First-principles data

HSE predicts that SnBa2Te3 (space group #15) has a computed smallest direct gap of 2.326 eV.